Calculated properties

| Formula | Space group | System | Functional | Result |
|---|---|---|---|---|
| PtMgSr3O6 | R-3c | N substituting for O, at the allowed chemical potentials that minimize its formation energy | r2SCAN with HSE06 band edges | ΔH_f (E_F = E_VBM + E_g/2) 3.57 eV |
| Ru2Ba3LiO9(0 0 1) | Cmcm | top layer Li, then BaO3, from the bulk band edges | DFT-r2SCAN | valence band maximum below the vacuum level 3.96 eV |